Calculated properties

[r2SCAN with HSE06 band edges] B1 barium monoxide, C replacing O, at the defect's most favorable μ limit (remark: further charges may be stable): formation energy E_f of the defect with charge +4 for a Fermi level at the top of the valence band = -5.44 eV, formation energy E_f of the defect with charge +3 for a Fermi level at the top of the valence band = -3.04 eV, formation energy E_f of the defect with charge +2 for a Fermi level at the top of the valence band = -1.34 eV, formation energy E_f of the defect with charge +1 for a Fermi level at the top of the valence band = 1.50 eV
[r2SCAN with HSE06 band edges] sillenite-type bismuth silicon oxide, Eu replacing Bi, at the defect's most favorable μ limit: formation energy E_f of the defect with charge 0 for a Fermi level at the top of the valence band = 0.81 eV
[r2SCAN+rVV10 with HSE06 band edges] zirconium molybdate (space group C2/m, #12), Nb replacing Mo, at the defect's most favorable μ limit: formation energy E_f of the defect with charge +3 for a Fermi level at the top of the valence band = -0.78 eV, formation energy E_f of the defect with charge +2 for a Fermi level at the top of the valence band = -0.33 eV, formation energy E_f of the defect with charge 0 for a Fermi level at the top of the valence band = 2.61 eV, formation energy E_f of the defect with charge -1 for a Fermi level at the top of the valence band = 3.71 eV
[r2SCAN with HSE06 band edges] BaZnBO3F (space group P-6, #174), Cl replacing O, at the defect's most favorable μ limit: formation energy E_f of the defect with charge +1 for a Fermi level at the top of the valence band = -0.23 eV
[r2SCAN with HSE06 band edges] cadmium cyanamide (space group R-3m, #166), Co replacing Cd, Δμ from equilibrium with the host's decomposition products: formation energy E_f of the defect with charge +1 for a Fermi level at the top of the valence band = -0.06 eV, formation energy E_f of the defect with charge 0 for a Fermi level at the top of the valence band = 0.82 eV
[r2SCAN with HSE06 band edges] barium disilicate (space group Pnma, #62), Fe replacing Si, at the defect's most favorable μ limit (remark: further charges may be stable): formation energy E_f of the defect with charge +1 for a Fermi level at the top of the valence band = 0.35 eV, formation energy E_f of the defect with charge 0 for a Fermi level at the top of the valence band = 1.60 eV
[r2SCAN with HSE06 band edges] orthorhombic indium vanadate, Si replacing vanadium, at the defect's most favorable μ limit (remark: further charges may be stable): formation energy E_f of the defect with charge 0 for a Fermi level at the top of the valence band = 1.91 eV, formation energy E_f of the defect with charge -1 for a Fermi level at the top of the valence band = 3.76 eV
[r2SCAN with HSE06 band edges] bismuth scandate (space group R3c, #161), missing Sc atom, at the defect's most favorable μ limit: formation energy E_f of the defect with charge +3 for a Fermi level at the top of the valence band = 1.87 eV
[r2SCAN with HSE06 band edges] L-Mg2NF, F-on-N antisite, at the defect's most favorable μ limit (remark: further charges may be stable): formation energy E_f of the defect with charge +2 for a Fermi level at the top of the valence band = -2.85 eV, formation energy E_f of the defect with charge 0 for a Fermi level at the top of the valence band = 3.05 eV
[r2SCAN with HSE06 band edges] NbGaSr2O6 (space group I4/m, #87), Fe replacing Nb, at the defect's most favorable μ limit (remark: further charges may be stable): formation energy E_f of the defect with charge -3 for a Fermi level at the top of the valence band = 9.53 eV
[r2SCAN with HSE06 band edges] pyrochlore lanthanum hafnium oxide, Nb replacing Hf, at the defect's most favorable μ limit: formation energy E_f of the defect with charge +1 for a Fermi level at the top of the valence band = -3.82 eV, formation energy E_f of the defect with charge 0 for a Fermi level at the top of the valence band = 0.51 eV, formation energy E_f of the defect with charge -1 for a Fermi level at the top of the valence band = 5.30 eV, formation energy E_f of the defect with charge -2 for a Fermi level at the top of the valence band = 10.17 eV, formation energy E_f of the defect with charge -3 for a Fermi level at the top of the valence band = 15.18 eV
[r2SCAN with HSE06 band edges] HfW2O8 (space group P213), Nb on W's site, site 4a at 0.85 0.85 0.85, in the growth that favours it most (remark: further charges may be stable): formation energy E_f of the defect with charge 0 for a Fermi level at the top of the valence band = 2.19 eV, formation energy E_f of the defect with charge -1 for a Fermi level at the top of the valence band = 3.67 eV
[r2SCAN+rVV10 with HSE06 band edges] zincblende cadmium telluride (space group F-43m, #216), I replacing Te, at the defect's most favorable μ limit (remark: further charges may be stable): formation energy E_f of the defect with charge -1 for a Fermi level at the top of the valence band = 3.21 eV
[r2SCAN with HSE06 band edges] alpha-Si3N4 (space group P31c), Ba on Si's site, site 6c at 0.08 0.51 0, in the growth that favours it most (remark: further charges may be stable): formation energy E_f of the defect with charge 0 for a Fermi level at the top of the valence band = 7.06 eV, formation energy E_f of the defect with charge -1 for a Fermi level at the top of the valence band = 9.36 eV, formation energy E_f of the defect with charge -2 for a Fermi level at the top of the valence band = 12.52 eV
[r2SCAN with HSE06 band edges] ZnSr2N2 (space group I4/mmm, #139), N-on-Zn antisite, at the defect's most favorable μ limit (remark: further charges may be stable): formation energy E_f of the defect with charge +3 for a Fermi level at the top of the valence band = -0.18 eV
[r2SCAN+rVV10 with HSE06 band edges] CuAu-ordered AlInAs2, Al self-interstitial, at the defect's most favorable μ limit (remark: further charges may be stable): formation energy E_f of the defect with charge +1 for a Fermi level at the top of the valence band = 2.24 eV